First-principles data

compound; symmetry; system; functional; remark; result
α-quartz silica; P3₂21, trigonal; P dopant on a Si site, q = 0, S = 1/2, approximately C2 symmetry; DD-PBE0 on HSE06 geometries; this charge is never the stable one; "sum of O atomic spin populations 0.45 electrons; sum of P atomic spin populations 0.54 electrons; sum of Si atomic spin populations 0.01 electrons"
m-zirconia; -; Sn dopant on a Zr site, q = +1, S = 1/2, approximately C1 symmetry; r2SCAN on HSE06 geometries; -; "sum of O atomic spin populations 1.05 electrons; sum of Sn atomic spin populations -0.01 electrons; sum of Zr atomic spin populations -0.05 electrons"